Calculated properties

Task: estimate the PET-OMat-S (machine-learned potential) result for ordered Zn0.5Hg0.5Se0.5Te0.5 (No. 25) (on the lattice of CdHgSeTe).
Answer: bulk modulus 24 GPa